DFT results

crystal	space group	system	method	remark	result
HfBa2As3	Cmcm, orthorhombic	-	r²SCAN+rVV10	-	volume-normalized absorption cross section of a small nanosphere in water (400–700 nm) 11 μm²/μm³; volume-normalized absorption cross section of a small nanosphere in water (700–1350 nm) 6.8 μm²/μm³
ZnPt4Fe3	Pmmm, orthorhombic	-	r2SCAN	-	magnitude of the Fe spin magnetic moment with spin-orbit coupling 3.35 Bohr magnetons
Fe2Na3Cl8	C2/m, monoclinic	-	r²SCAN+U+rVV10	-	occupation n_3d per Fe atom 6.0; occupied Fe 3d band center relative to the Fermi level -5.56 eV; occupation n_3p per Cl atom 5.6; occupied Cl 3p band center relative to the Fermi level -2.95 eV
SnBa2S4	P21/m, monoclinic	119Sn Mössbauer effect	r²SCAN+rVV10	-	Sn IS vs. CaSnO3 or SnO2 1.22 mm/s; Mössbauer quadrupole splitting of tin 0.17 mm/s; V_zz(Sn) -1.98 ×10²¹ V/m²; η_Q(Sn) 0.54
AuCa2P	Amm2, orthorhombic	-	r2SCAN	-	average QTAIM charge of Ca 1.42 e; average QTAIM charge of Au -1.25 e; average QTAIM charge of P -1.59 e
C6H2F4	C2/c	-	r²SCAN + SOC	-	spin splitting of the valence band 0.00 meV; valence-band linear Rashba/Dresselhaus spin-splitting coefficient 0.00 eV Å; spin splitting Δ_CB 0.00 meV; k-linear conduction-band spin-splitting coefficient 0.00 eV Å
RhTlKF6	P312, trigonal	-	r2SCAN	-	computed electronic band gap 0.29 eV
Y3PtAgAuIn3	P-6	-	r2SCAN	metallic, and in good metals electrons carry most of the heat	Pugh's ratio B/G 2.13; longitudinal wave speed c_L 4.05 km s⁻¹; transverse elastic wave velocity v_t 2.17 km s⁻¹; Debye-averaged speed of sound 2.43 km s⁻¹; Debye temperature θ_D 256 K; κ_ph,min 0.59 W m-1 K-1